PBEsol run on Pd₃Cu₄ in #69 (remark: doubtful: it relaxed to a cell whose proportions differ from the given one's by over 8%) finished: average DOS within approximately ±0.4 eV of the Fermi level = 0.583 states/eV per atom
r2SCAN+SOC run on PdNb₂Te₆, freestanding sheet finished: average DOS within approximately ±0.4 eV of the Fermi level = 0.312 states/eV per atom
r2SCAN run on Nb₅W₄ in #139, Hf_Nb (8-fold site), 1 in 15 finished: average DOS within approximately ±0.4 eV of the Fermi level = 0.827 states/eV per atom
r2SCAN run on BaCaRh₂Ge₂ in #99, Vac_Rh⁰, 24-atom cell finished: average DOS within approximately ±0.4 eV of the Fermi level = 0.551 states/eV per atom
r2SCAN+SOC run on Cu₆ZnGa in #187, Li_Ga, 1 in 6 finished: average DOS within approximately ±0.4 eV of the Fermi level = 0.284 states/eV per atom
PBEsol run on BaSi2 in P6/mmm, W substituting for Si, 1 in 24 finished: average DOS within approximately ±0.4 eV of the Fermi level = 0.498 states/eV per atom
HSE06 run on Ga₄NAs₃ in #38, Liᵢ⁰, 32-atom cell finished: average DOS within approximately ±0.4 eV of the Fermi level = 0.075 states/eV per atom
SOGGA run on V₃B₂ in #127, Sb_V (12-fold site), 1 in 18 finished: average DOS within approximately ±0.4 eV of the Fermi level = 0.396 states/eV per atom
HISS run on 1T'-TaTe₂ in #12 finished: average DOS within approximately ±0.4 eV of the Fermi level = 0.290 states/eV per atom
OFR2 run on La₂Ir₄AlSn₃ in #115 finished: average DOS within approximately ±0.4 eV of the Fermi level = 0.615 states/eV per atom
r2SCAN run on Sc₆O in #162 finished: average DOS within approximately ±0.4 eV of the Fermi level = 1.355 states/eV per atom
LDA run on W₂RuCuAl₄ in #25 finished: average DOS within approximately ±0.4 eV of the Fermi level = 0.541 states/eV per atom
r2SCAN run on GdNi7O12 in Im-3, Sn substituting for Ni (6-fold site), 1 in 14 finished: average DOS within approximately ±0.4 eV of the Fermi level = 0.351 states/eV per atom, spin polarisation near the Fermi level = -16.03 %, total spin moment ms of the cell = 26.27 μB, max. atomic spin moment ms = 6.753 μB
r2SCAN run on CaCu₂P₂ in #139, Cl_P, 1 in 18 finished: average DOS within approximately ±0.4 eV of the Fermi level = 0.262 states/eV per atom
PBEsol run on Sr3Pt4Zn4 in I-42m, neutral Sr vacancy, 33-atom cell finished: average DOS within approximately ±0.4 eV of the Fermi level = 0.359 states/eV per atom
r2SCAN+rVV10 run on Ta2W2SSe7 in Pm, Sc substituting for W (next to 2 S and 4 Se), 1 in 8 finished: average DOS within approximately ±0.4 eV of the Fermi level = 0.382 states/eV per atom
HSE06 run on CuZnAs in #216, Cd_Zn, 1 in 8 finished: average DOS within approximately ±0.4 eV of the Fermi level = 0.184 states/eV per atom
LDA run on Ta₅Mo₃ in #123 finished: average DOS within approximately ±0.4 eV of the Fermi level = 0.915 states/eV per atom
r2SCAN run on Pd6BBi2 in Fm-3m finished: average DOS within approximately ±0.4 eV of the Fermi level = 0.570 states/eV per atom
r2SCAN run on FeCo₄Ni₄ in #139, Pd_Ni, 1 in 12 finished: average DOS within approximately ±0.4 eV of the Fermi level = 0.933 states/eV per atom, spin polarisation near the Fermi level = -71.48 %, total spin moment ms of the cell = 38.74 μB, max. atomic spin moment ms = 3.039 μB
PBEsol run on LaAuSi in #186, Vac_La⁰, 24-atom cell finished: average DOS within approximately ±0.4 eV of the Fermi level = 0.645 states/eV per atom
HSE06 run on Mg₂InGa in #123, Vac_Ga⁰, 32-atom cell finished: average DOS within approximately ±0.4 eV of the Fermi level = 0.356 states/eV per atom
LDA run on ScMnFeB₂ in #119, Cl_B, 10% Cl finished: average DOS within approximately ±0.4 eV of the Fermi level = 0.608 states/eV per atom, spin polarisation near the Fermi level = 4.56 %, total spin moment ms of the cell = 14.36 μB, max. atomic spin moment ms = 1.879 μB
HSE06 run on Al3N2As in P3m1, neutral N vacancy (site 1 of 4), 48-atom cell finished: average DOS within approximately ±0.4 eV of the Fermi level = 0.104 states/eV per atom